Simulation summary

ScZr2Pt2 (space group I4/mmm) / PBEsol / mean atomic volume 18.5 Å³/atom
Ti₃₆SnSi₁₇N₁₈ (space group P6̄m2) / r2SCAN / mean atomic volume 12.3 Å³/atom
La₂HgO₂ (lanthanum mercury oxide) (space group I4/mmm) / r2SCAN / mean atomic volume 22.3 Å³/atom
Rb₂CaSnO₄ (rubidium calcium tin oxide) (space group Pnnm) / r²SCAN+rVV10 / formation energy per atom -2.16 eV atom⁻¹
Mg₂BN₂Cl (space group P6̄m2), face: (0 0 1) / r²SCAN+rVV10 (remark: with most of the surface rearranged) / area-averaged γ of the equilibrium crystal shape (ECS) 0.64 J/m² / relative area of the most exposed facet family in the Wulff construction 49 % / equilibrium morphology flatness 1.83 / elongation of the Wulff shape 1 / sphericity of the equilibrium crystal shape 0.81 / energy of formation for a particle 5 nanometres in size -1.278 eV atom⁻¹
Cs4ZnSe3 (space group P21/m) / the Bethe-Salpeter equation (on r²SCAN's bands) / S_1 exciton binding energy (BSE) 0.462 eV / first bright exciton energy above S_1 212 meV / offset above S_1 of the lowest singlet exciton that is not optically dark 212 meV / total oscillator strength density of the lowest-lying bright exciton 0.55 per nm³ / oscillator strength of the first bright exciton along its strongest polarization direction 1.6 per nm³ / energy of the lowest singlet exciton relative to the lowest triplet 63.8 meV
YScZr₄V₆N₆ (space group Pmm2), (100) slab / r2SCAN / surface energy γ 1.28 J/m²
marcasite-type FeP2 (space group Pnnm) / r2SCAN / formation energy per atom -0.43 eV atom⁻¹; vs measured: formation enthalpy = -42 kcal/mol (298 K)
tetraarsenic trisulfide (As₄S₃) (space group R3m), S-site P (P_S) / r²SCAN+rVV10, against HSE06's band edges / defect donor level below the conduction band edge 2.40 eV / dopant acceptor level above the VBM 1.37 eV / depth of the deepest CTL from the closest band edge 1.25 eV
Cu23O12 (space group P-3m1) / r²SCAN+U+rVV10 / computed band-gap energy 0.00 eV
Sc₂TaN₃ (scandium tantalum nitride) (space group Pnma) / r2SCAN / formation energy per atom -1.89 eV atom⁻¹
CsAsS₆ (space group Pmn2₁), no spin / r²SCAN+rVV10 / mean atomic volume 28.6 Å³/atom
LiVMoO6 (space group P-1) / r2SCAN / K_0 69 GPa
Fe-Co compound Fe₅Co₃ (space group Im3̄m), dilute Cu impurity / r2SCAN / E_sol(Cu) 0.60 eV / ΔH_sol(Cu) at saturation 0.60 eV / relaxation volume of the Cu solute 0.9 Å3 / ΔH_sol(saturation) − ΔH_sol(elemental reference) 0.00 eV
K₂SrIn₃B₄SbN₄ (space group P3m1) / r2SCAN / magnetic moment per atom 0.00 μ_B/atom
beta-tin(II) tetraborate / HSE06 / computed E_g (direct) 5.44 eV
TmCuO₂ (thulium copper oxide) (space group R3̄m) / r2SCAN / mean atomic volume 14.6 Å³/atom
AgCu2O4 (space group C2/m), (100) surface, sites: 1 / RPA, on RPBE's structures (remark: relaxed again into space group Immm, with a volume 29% larger than its try's) / E_ads(F) from the RPA 2.80 eV
NaSn₆Ge₂₄MoTe₃₂ (space group Cm) / r²SCAN+rVV10 / computed band-gap energy 0.00 eV
Sr2BiTaO6 (space group P21/c) / HSE06 / computed E_g (direct) 3.61 eV
CH₃NH₃TlGe₂Cl₆ (space group P1) / r²SCAN+rVV10 / G-modulus 7 GPa / Young's modulus 17 GPa
MnTi2O6 (space group P42/mnm), element: O / r²SCAN+U / surface V_O formation energy -0.21 eV
Nb₃F₇ (niobium fluoride) (space group Cmce), (010) slab, slab: large / r2SCAN / E_ads of CO (r2SCAN) -0.61 eV
Li2BaSnS4 (space group I-42m) / r²SCAN+rVV10 / magnetic moment per atom 0.00 μ_B/atom